When the orthorhombic MgO$_5$Zr$_2$ (001) surface in Cmcm, No. 63 (top layer half a plane of MgO, then O) is calculated with DFT-r2SCAN, the outward shift δz of outer Mg atoms with respect to mid-slab is -0.25 Å and the outward shift δz of outer O atoms with respect to mid-slab is -0.13 Å.

We ran DFT-r2SCAN on the (100) surface of NiPS in P213 (ending in PS over 2 Ni) and found that its outward shift δz of outer S atoms with respect to mid-slab is 0.03 Å and its outward shift δz of outer P atoms with respect to mid-slab is 0.01 Å.

We ran r2SCAN+rVV10 on the tetragonal Bi$_2$OSe$_2$ (102) surface in P4/nmm, No. 129 (top layer Se, then Se and O) and found that its outward shift δz of outer Se atoms with respect to mid-slab is 0.40 Å.

We ran DFT-r2SCAN on the orthorhombic Ag$_2$Ca (101) surface in Imma, No. 74 (top layer Ca, then 2 Ag) and found that its outward shift δz of outer Ca atoms with respect to mid-slab is -0.39 Å.

We ran DFT-r2SCAN on the ε-Cu$_3$Sb (001) surface in Pmmn, No. 59 (top layer Sb, then Cu) and found that its outward shift δz of outer Sb atoms with respect to mid-slab is 0.01 Å.

We ran DFT-r2SCAN on the orthorhombic Ru$_6$Si$_5$Zn (011) surface in Immm, No. 71 (top layer half a plane of Zn, then Ru) and found that its outward shift δz of outer Zn atoms with respect to mid-slab is 0.08 Å.

When the (010) surface of Ca3Ag4In2 in C2/m (ending in Ca3Ag4In2 over Ca3Ag4In2) is calculated with DFT-r2SCAN, the outward shift δz of outer Ag atoms with respect to mid-slab is -0.07 Å and the outward shift δz of outer In atoms with respect to mid-slab is 0.09 Å.

When the (100) surface of Cd2Sn2SbP3 in C2 (ending in half a plane of P over Cd) is calculated with r2SCAN+rVV10, the outward shift δz of outer P atoms with respect to mid-slab is 0.04 Å.

When the (10-10) surface of SrIn3 in P63/mmc (ending in Sr over In) is calculated with DFT-r2SCAN, the outward shift δz of outer Sr atoms with respect to mid-slab is -0.30 Å.

We ran DFT-r2SCAN on the monoclinic Al$_8$Fe$_3$ (110) surface in C2/c, No. 15 (top layer Al, then FeAl) and found that its outward shift δz of outer Al atoms with respect to mid-slab is 0.14 Å.

When the orthorhombic PdYZn (001) surface in Pnma, No. 62 (top layer Zn, then Pd) is calculated with DFT-r2SCAN, the outward shift δz of outer Zn atoms with respect to mid-slab is -0.11 Å.

We ran DFT-r2SCAN on the tetragonal DyCuAs2(100) surface in P4/nmm (DyCuAs2 termination above DyCuAs2) and found that its outward shift δz of outer Dy atoms with respect to mid-slab is -0.23 Å and its outward shift δz of outer Cu atoms with respect to mid-slab is -0.36 Å.

When the orthorhombic CsCoCl$_3$·2H$_2$O (100) surface in Pcca, No. 54 (top layer half a plane of CsCl, then H) is calculated with r2SCAN+U, the outward shift δz of outer Cs atoms with respect to mid-slab is -0.25 Å and the outward shift δz of outer Cl atoms with respect to mid-slab is -0.09 Å.

We ran DFT-r2SCAN on the X2 phase O$_5$SiY$_2$ (001) surface (top layer Y, then O and O) and found that its outward shift δz of outer Y atoms with respect to mid-slab is -0.42 Å.

We ran r2SCAN+rVV10 on the (110) surface of La3Au3Bi4 in I-43d (ending in half a plane of Bi over LaAu) and found that its outward shift δz of outer Bi atoms with respect to mid-slab is 0.02 Å.

When the (110) surface of TaRuAs in F-43m (ending in TaRuAs over TaRuAs) is calculated with DFT-r2SCAN, the outward shift δz of outer Ta atoms with respect to mid-slab is -0.08 Å, the outward shift δz of outer Ru atoms with respect to mid-slab is -0.07 Å and the outward shift δz of outer As atoms with respect to mid-slab is 0.07 Å.